Calculated properties

With r2SCAN+rVV10, we obtain for neutral interstitial lithium in CaCoTeO6 [No. 149] (27-atom cell) a total magnetization of the cell of 2 μ_B.

With r²SCAN, we obtain for As substituting for Cu in CuO [P42/mmc] (1 in 16) an a-axis lattice constant of 2.910 angstrom, a c of 5.141 angstrom, a ⟨d⟩ from the doped site to its 4 NNs of 1.938 angstrom and a change in cell volume per atom of 1.432 %.

With HSE06, we obtain for a Mg3Y3CuSi2(10-10) slab [No. 189] (6.2 Å film) (remark: doubtful: it includes the strain energy of another functional's geometry) an E_surf of 1.4 J/m2.

With r2SCAN+rVV10, we obtain for Pb2CdTe3 [No. 71] a cell volume per atom of 32 Å3/atom.

Calculations on germanium at the silicon position (3-fold site) in Yb3Si5 [No. 157] (1 in 15) with PBEsol yield a substitution energy of 0.1 eV.

With PBEsol, we obtain for a neutral boron vacancy defect in Ti2FeRh5B2 [No. 127] (40-atom cell) (remark: doubtful) a spin polarisation near the Fermi level of -23.43 % and a total magnetization of the cell of 15.95 μ_B.

Calculations on oxygen at the nitrogen position in Ca3ZnN [No. 221] (1 in 8) with r²SCAN (remark: doubtful) yield a mean density of states in a window of roughly ±0.4 eV centred on EF of 0.600 states/eV per atom.

Calculations on a two-dimensional structure of ScIBr [No. 11] (3 layers) with r2SCAN+D3(BJ) yield a cleavage energy Ecl of 0.2 J/m2.